compound, symmetry, case, method, result
rhombohedral magnesium titanium nitride (MgTiN2), R-3m, +2% biaxial strain in the (0001) plane, HSE06, calculated direct band gap 2.532 eV; strain-induced change in total energy 13.06 meV per atom; mean in-plane stress (negative in compression) 11.12 GPa
Sr2YS3, P-3m1, on the lattice of Ca2YS3, AM05, N(E) within ~0.2 eV of E_F 0.205 states/eV per atom